{"compound": "amorphous indium gallium zinc oxide with an atomic ratio of In:Ga:Zn = 10:1:1", "system": "Zn atom (bonded to 4 O; to 5 O without the defect; 2.50 Å from the defect) at an O vacancy (charge +2; the missing O was bonded to 2 In and 2 Zn; nearest metals Zn at 2.2 Å, In at 2.3 Å, In at 2.5 Å, Zn at 2.5 Å and In at 3.4 Å)", "method": "LAK on r2SCAN geometries", "remark": "such values missed their lab check; a learned potential made the glass", "C_Q (e²qQ/h) of ⁶⁷Zn [MHz]": 51.2}